Crystal	Symmetry	Theory	Remark	Electronic permittivity	Refractive index	Birefringence	Reflectance below the gap	Electronic polarisability [Å³ per formula unit]	Highest polar longitudinal frequency [cm-1]
BaGaLaSe4	P21/m	r2SCAN and r2SCAN+rVV10	has imaginary modes	6.14	2.48	0.114	0.181	30.3	283